DFT results

Cu3Co3Te2O12 (I213) was studied in r2SCAN+U, where its cell volume per atom equals 11.0 Å³/atom.

Rb2ZrS3 (Cmcm) was studied in r2SCAN+rVV10, where its cell volume per atom equals 30.4 Å³/atom.